crystal & space group & theory & net moment [μB per atom] \\
\hline
V3AlC2 & P63/mmc & r2SCAN & 0.00 \\
Ti15CrSi16 & Cm & r2SCAN & 0.00 \\